Simulation summary

Q: What does HSE06 + SOC give for n-type carriers in high-temperature LaBO<sub>3</sub>?
A: The Seebeck coefficient at 600 K (doping 1e+18 per cm³) is -704 μV/K, the Seebeck coefficient at 600 K (doping 1e+19 per cm³) is -505 μV/K, the Seebeck coefficient at 600 K (doping 1e+20 per cm³) is -308 μV/K and the Seebeck coefficient at 600 K (doping 1e+21 per cm³) is -120 μV/K.

Task: estimate the r²SCAN result for KAg2PS4 in I-42m.
Answer: rms displacement along one axis at 298 K (K) 0.153 Å, rms displacement along one axis at 298 K (Ag) 0.194 Å, rms displacement along one axis at 298 K (P) 0.105 Å and rms displacement along one axis at 298 K (S) 0.133 Å

Q: What does r2SCAN+rVV10 give for antimonselite (Sb<sub>2</sub>Se<sub>3</sub>)?
A: The compliances at 0 K (S11) is 42.3 1/TPa, the compliances at 0 K (S22) is 14.9 1/TPa, the compliances at 0 K (S33) is 31.2 1/TPa, the compliances at 0 K (S12) is -4.60 1/TPa, the compliances at 0 K (S13) is -11.8 1/TPa and the compliances at 0 K (S23) is -6.56 1/TPa.

Q: What does r²SCAN give for TiRb<sub>2</sub>O<sub>3</sub> in Cmce, no. 64?
A: The isochoric specific heat at 298 K is 0.465 J/(g K).

Task: estimate the r2SCAN+U result for Mo<sub>2</sub>CaBa<sub>3</sub>O<sub>9</sub> in C2, no. 5.
Answer: vibrational free energy (50 K) 55 meV/atom, vibrational free energy (100 K) 52 meV/atom, vibrational free energy (200 K) 39 meV/atom, vibrational free energy (298 K) 18 meV/atom, vibrational free energy (600 K) -87 meV/atom and vibrational free energy (1000 K) -282 meV/atom

Q: What does HSE06 + SOC give for n-type carriers in Mg<sub>2</sub>SeS in R-3m, no. 166?
A: The Seebeck coefficient at 300 K (doping 1e+18 per cm³) is -441 μV/K, the Seebeck coefficient at 300 K (doping 1e+19 per cm³) is -248 μV/K, the Seebeck coefficient at 300 K (doping 1e+20 per cm³) is -89 μV/K and the Seebeck coefficient at 300 K (doping 1e+21 per cm³) is -22 μV/K.

Task: estimate the HSE06 + SOC result for SnCdAg<sub>2</sub>Te<sub>4</sub> in I-42m, no. 121.
Answer: undoped conductivity over relaxation time (300 K) 0.00045 ×10¹⁸ per Ω m s, undoped conductivity over relaxation time (600 K) 0.053 ×10¹⁸ per Ω m s and undoped conductivity over relaxation time (900 K) 0.34 ×10¹⁸ per Ω m s

Q: What does r²SCAN give for Sn<sub>2</sub>Rh<sub>2</sub>Ba in I4/mmm, no. 139?
A: The highest phonon energy is 27 meV.

Q: What does r²SCAN give for NbO<sub>2</sub> in C2/m, no. 12 (T/K = 300)?
A: The frequency below which heat is carried in 100 nm grains (50%) is 104 cm-1 and the frequency below which heat is carried in 100 nm grains (90%) is 271 cm-1.

Q: What does r2SCAN+U give for NiMg<sub>6</sub>CaO<sub>8</sub> in P4/mmm, no. 123?
A: The rms displacement along one axis at 298 K (Ca) is 0.057 Å, the rms displacement along one axis at 298 K (Mg) is 0.068 Å, the rms displacement along one axis at 298 K (Ni) is 0.063 Å and the rms displacement along one axis at 298 K (O) is 0.068 Å.

Task: estimate the r²SCAN result for AuCuSe<sub>2</sub>S<sub>2</sub> in P2<sub>1</sub>/m, no. 11 (remark: without LO-TO splitting).
Answer: top optical phonon 364 cm⁻¹

Task: estimate the r2SCAN+U result for FeOF in P42/m.
Answer: highest phonon frequency 753 cm-1, highest longitudinal phonon frequency at gamma 735 cm-1, mean phonon frequency 335 cm-1, Debye temperature of the mean phonon frequency 643 K, widest phonon gap 20 cm-1 and zero point energy 62.3 meV/atom

Q: What does r2SCAN+U and HSE06 give for SnV3O8 in Cm (remark: signs depend on the cell's orientation)?
A: The piezoelectric strain coefficient (d31) is -0.4 pC/N, the piezoelectric strain coefficient (d32) is -1.6 pC/N, the piezoelectric strain coefficient (d33) is -2.0 pC/N and the piezoelectric strain coefficient (d35) is 0.5 pC/N.

Q: What does r²SCAN give for ScAgSeS in R3m, no. 160?
A: The strongest infrared line is 237 cm-1, the strongest infrared line's intensity is 1193 km/mol, the total infrared intensity is 1859 km/mol and the highest polar longitudinal frequency is 370 cm-1.

Task: estimate the r²SCAN result for MoMgN<sub>2</sub> in P6<sub>3</sub>/mmc, no. 194.
Answer: Frohlich mass (hole) 0.46 m_e and Frohlich mass (electron) 0.92 m_e

Task: estimate the PBEsol + SOC result for PtGe<sub>2</sub> in Pnnm, no. 58.
Answer: resistivity at 300 K 28 μΩ cm
When PtGe2 (Pnnm) is measured, the resistivity is 28.2 μΩ cm.